{"formula": "AuGeSe3", "sg": "C2/m, monoclinic", "xc": "r2SCAN+rVV10", "average Bader volume of Au [Å³]": 22.6, "average Bader volume of Ge [Å³]": 16.3, "average Bader volume of Se [Å³]": 29.1}